yttrium zirconium tantalum nitride (Y<sub>3</sub>Zr<sub>3</sub>TaN<sub>8</sub>) (R-3m), neutral Ta-on-Zr antisite defect (TaZr), relative to the pure elements, supercell of 30 atoms; PET-OMAD-S (machine-learned potential); formation energy: 1.31 eV
SbP (P-1), neutral P-on-Sb antisite, 36-atom cell, P-rich; r²SCAN+D3(BJ) (remark: doubtful: the cells may differ in a second way, such as a distortion that only some of them made, so their differences needn't come from the stated change); formation energy: 0.26 eV
scandium rhodium phosphide (Sc<sub>2</sub>Rh<sub>5</sub>P<sub>2</sub>) (P4/mmm), neutral vacancy on the P sublattice (VP), relative to the pure elements, supercell of 36 atoms; hybrid DFT (HSE06) (remark: doubtful: it includes the strain energy of another functional's geometry); formation energy: 4.13 eV
strontium scandium titanium oxide (SrSc<sub>2</sub>TiO<sub>6</sub>) (Pmn2<sub>1</sub>), neutral vacancy on the O sublattice (VO) (site 1 of 4), relative to the pure elements, supercell of 40 atoms; DFT-PBEsol; formation energy: 5.42 eV
tantalum niobium carbide (TaNb<sub>4</sub>C<sub>5</sub>) (R-3m), neutral vacancy on the C sublattice (VC) (site 2 of 3), relative to the pure elements, supercell of 40 atoms; hybrid DFT (HSE06) (remark: doubtful: it includes the strain energy of another functional's geometry); formation energy: 0.24 eV
NaAgF4 (I4/mcm), neutral O interstitial, 24-atom cell, from the pure elements; DFT (LDA) (remark: doubtful: it includes the strain energy of another functional's geometry); formation energy: 1.56 eV
beryllium nickel silicide (BeNi<sub>2</sub>Si) (P4/mmm), neutral Ni-on-Si antisite defect (NiSi), relative to the pure elements, supercell of 32 atoms; DFT (r2SCAN); formation energy: 0.25 eV
Ga<sub>8</sub>NP<sub>7</sub> (R3), neutral P-on-Ga antisite defect (PGa) (site 1 of 4), relative to the pure elements, supercell of 32 atoms; DFT-PBEsol; formation energy: 1.29 eV